Calculated properties

Within HSE06 ΔSCF on r2SCAN+rVV10 geometries, an N atom (bonded to 2 H and N; donating an H bond to F) of intact adsorbed N2H4 on F-terminated Si(100)-(2×1) (one F per dimer atom) (coverage 0.85 per nm²) (remark: not checked against measurements) is found to have a chemical shift ΔE_b of the nitrogen 1s binding energy relative to nitrogen bonded to 2 hydrogen atoms and to nitrogen in N2H4 vapour of 0.49 eV. Within r2SCAN+rVV10, a surface Al atom (bonded to 6 Ru and 2 Al, and to 2 F of the adsorbate; 0.2 Å above the adsorbate-free surface's top heavy atom) beside reacted SF6 (split into F3S (on Ru), 2 × F (on Al and Ru) and F (on Al)) on clean RuAl(110) surface (coverage 1.00 per nm²) (remark: other products may be lower) is found to have a distance from Al to its nearest bonded Ru neighbour of 2.58 Å, a largest bond length d(Al–Ru) of 2.76 Å, a d_min(Al–Al) of 2.91 Å, a max. Al-Al bond distance of 3.01 Å, a min. Al-F bond length (F in adsorbate) of 1.78 Å and a longest Al–F(ads) bond length of 1.96 Å. Within r2SCAN+rVV10, interstitial Si in zinc-blende InSb (space group F-43m) is found to have a Bader charge of the Si atom in charge state +2 of 0.19 e. Within r2SCAN + Boltzmann transport with a constant mean free path, La2RhIn8 (space group P4/mmm) (r2SCAN structure) (remark: this method missed its lab check; so anisotropic that a polycrystal's value can lie far from the mean) is found to have a 295 K ordinary Hall coeff. (low field, B along a, − for electrons, + for holes) of -3.10 ×10⁻¹⁰ m³/C, a low-field ordinary Hall coeff. (295 K, B ∥ c, n-type negative) of -4.66 ×10⁻¹⁰ m³/C and a 295 K ordinary Hall coeff. (low field, avg. over directions, − for electrons, + for holes) of -3.62 ×10⁻¹⁰ m³/C. Within r2SCAN + T-matrix and Boltzmann transport, an In substitutional on Al in α-Al2O3 (space group R-3c) (neutral, 1e20 defects/cm³) (remark: this method missed its lab check) is found to have a ⟨τ_ph-def⁻¹⟩ at 2 THz (mass difference only) of 1.0 ns⁻¹, a ⟨τ_ph-def⁻¹⟩ at 3 THz (mass difference only) of 8.7 ns⁻¹, a ⟨τ_ph-def⁻¹⟩ at 4 THz (mass difference only) of 75 ns⁻¹, a ⟨τ_ph-def⁻¹⟩ at 6 THz (mass difference only) of 160 ns⁻¹, a ⟨τ_ph-def⁻¹⟩ at 8 THz (mass difference only) of 79 ns⁻¹ and a ⟨τ_ph-def⁻¹⟩ at 12 THz (mass difference only) of 42 ns⁻¹. adsorbed CH3NCH on Al/Sc-terminated Al3Sc(111) was studied in rev-vdW-DF2, where its q_Bader(ads) equals -1.49 e, its ΔΦ_ads at an area of 1.16 nm² per adsorbate equals -0.42 eV and its highest harmonic wavenumber of the adsorbate equals 3000 1/cm. An O atom (bonded to B and C; one of 3 alike) of gaseous triisopropoxyborane (B(OiPr)3) (isolated molecule) was studied in r2SCAN ΔSCF on r2SCAN+rVV10 geometries, where its vacuum-referenced O 1s core-level binding energy calibrated against one experimental peak equals 537.63 eV, its E_B(O 1s) − E_B(O 1s of O bonded to 2 H in gas-phase H2O) equals -2.26 eV, its ΔBE_initial(O 1s) vs. O bonded to 2 H in H2O(g) equals -0.31 eV and its final-state contribution to the O 1s core-level shift relative to O bonded to 2 H in gas-phase H2O equals -1.95 eV. Within r2SCAN, an O atom (bonded to 1 Ga and 2 Zn; 2.76 Å from the defect) at interstitial H (charge -1; as a hydroxyl; nearest metals Zn at 2.5 Å, Ga at 2.7 Å, Zn at 2.7 Å, In at 2.8 Å and Zn at 2.8 Å) in amorphous InGaZnO4 (remark: such values missed their lab check; a learned potential made the glass; metals trap two of the electrons, and in HSE06 such forms are almost never as stable as charge +1; includes a lasting rearrangement of the glass) is found to have a ¹⁷O NMR quadrupolar coupling parameter C_Q of 5.91 MHz and an asymmetry parameter η of the electric field gradient tensor of 0.64. Within rev-vdW-DF2, WOCl4* + Al* → WOCl3* + AlCl* on W(110) (remark: this method missed its lab check; the barrier may be too low, as DFT didn't follow the whole path) is found to have a transition-state energy relative to the separately adsorbed reactants of 0.17 eV. An O atom (neighbours Ga at 1.84 Å (which has 5 O), Ga at 1.85 Å (4 O), Zn at 2.16 Å (5 O), Zn at 2.44 Å (5 O)) in amorphous In-Ga-Zn oxide (In:Ga:Zn = 1:2:1) (defect-free, quenched sample 1, 1 eV broadening, energy scale calibrated to ZnO's measured peak) was studied in r2SCAN with half a core hole (remark: not checked against measurements; a learned potential made the glass), where its O K-edge peak absorption cross section (single peak) equals 1.26 Mb. Within harmonic transition-state theory on rev-vdW-DF2, the dissociation of Mo(NH3)Br4* into MoBr4* and NH3* on Mo/N-terminated β-Mo2N(001) (remark: this method missed its lab check on barriers; the program warned about an electronic state; no saddle was found on the path) is found to have a log10(k_rev/s⁻¹) at 300 °C, per site at unit coverages of 3.1. W–O bond cleavage in WO2(OH)-OWO2OH (a cluster model of WO3) by HF together with H3O⁺ in aqueous solution (3 further explicit waters, etchant at 1 mol/L, its parts already together, a path on which the metal first binds the new group) was studied in ωB97M-V/SMD//B3LYP-D4 (remark: this method missed its lab check; includes the metal's uptake of water; the metal may hold too few waters; forms with a further bridge, which can be much lower, were left out), where its electronic complexation energy (reactant complex minus separated reactants) equals -60.9 kJ mol⁻¹, its relative electronic energy of TS1 (W–F formation and H transfer, separated reactants set to zero) equals -57.4 kJ mol⁻¹, its ΔE_elec of Int1 (incoming non-aqua ligand coordinated to the metal, bond not yet cleaved) relative to infinitely separated reactants equals -149.1 kJ mol⁻¹, its ΔE_elec of the H-transfer transition state TS2 vs. separated reactants equals -120.7 kJ mol⁻¹, its electronic energy change from separated reactants to the second intermediate, in which the metal has gained a ligand other than water and the bond is still intact equals -132.4 kJ mol⁻¹ and its ΔE(TS3, W–O cleavage) relative to isolated reactants equals -96.3 kJ mol⁻¹.